Crystal; System; Functional; Remark; ¹⁷O isotropic hyperfine coupling constant [MHz]; Uniaxial hyperfine constant b of the oxygen-17 nucleus (A∥ = a + 2b) [MHz]; ¹⁷O quadrupolar coupling constant CQ [MHz]; net unpaired spin inside the atomic Voronoi polyhedron [electrons]
monoclinic HfO2; Ti_Hf-In_Hf pair, charge 0, spin 1/2, about C1 symmetry, nucleus: O with 3 Hf at 2.04 to 2.15 Å, 2.67 Å from the atom with the most spin; PBEsol on HSE06 geometries; a lower, rearranged state exists; -7.50; -12.6; 1.06; 0.080